r2SCAN predicts that Ag2 Ca4 Sr1 (space group P21/m, monoclinic) has an electronic density of states at the Fermi level N(EF) of 0.83 per eV per atom.
r2SCAN predicts that Al3 Au1 Zr3 (space group Cmcm, orthorhombic) has an electronic density of states at the Fermi level N(EF) of 0.54 per eV per atom.
r2SCAN gives Al5 Cu1 Mo2 (space group P4/mmm, tetragonal) an electronic density of states at the Fermi level N(EF) of 0.096 per eV per atom.
r2SCAN predicts that Mo1 Ni1 P1 (space group P-62m, hexagonal) has an electronic density of states at the Fermi level N(EF) of 0.79 per eV per atom.